Computed values

Compound  Symmetry  Functional  Result
RaAg2GeS4  I-42m  r²SCAN + SOC  electronic band gap at the r2SCAN+SOC level 1.09 eV
CaCu2Zn10  Fmmm  DFT-r2SCAN  44 component of the elastic stiffness tensor in Voigt notation 66.5 GPa; 55 component of the elastic stiffness tensor in Voigt notation 21.8 GPa; 66 component of the elastic stiffness tensor in Voigt notation 33.4 GPa
triclinic C4H3Cl4O4Rb  P-1, triclinic  r²SCAN+rVV10  H–O nearest-neighbor distance 1.07 angstrom; H–C nearest-neighbor distance 1.09 angstrom; C–O nearest-neighbor distance 1.22 angstrom; C–Cl nearest-neighbor distance 1.76 angstrom; Rb–O nearest-neighbor distance 2.89 angstrom
monoclinic CaBaRb2Br6  P21/c, monoclinic  r²SCAN+rVV10  calculated minimum direct band gap 5.25 eV
tetragonal Al3CuMn2  P4/mmm, tetragonal  DFT-r2SCAN  11 component of the elastic stiffness tensor in Voigt notation 202 GPa; 12 component of the elastic stiffness tensor in Voigt notation 54.0 GPa; 13 component of the elastic stiffness tensor in Voigt notation 89.9 GPa; 33 component of the elastic stiffness tensor in Voigt notation 131 GPa; 44 component of the elastic stiffness tensor in Voigt notation 116 GPa; 66 component of the elastic stiffness tensor in Voigt notation 92.9 GPa
orthorhombic Zn5Pd6Y  Cmmm, orthorhombic  DFT-r2SCAN  interband imaginary permittivity ε″ at 3 eV 12; interband imaginary permittivity ε″ at 5 eV 6.0
Y6NiRh  Pmc21  DFT-r2SCAN  Y 4d electron count per atom (filled states) 2.0; mean energy of the filled yttrium 4d states measured from the Fermi level -1.40 eV; Ni 3d electron count per atom (filled states) 8.9; mean energy of the filled nickel 3d states measured from the Fermi level -2.02 eV; Rh 4d electron count per atom (filled states) 8.4; mean energy of the filled rhodium 4d states measured from the Fermi level -2.68 eV
rhombohedral Ru3PbNa2O8  R3m, rhombohedral  DFT-r2SCAN  magnitude of ms(Ru) with SOC 1.13 Bohr magnetons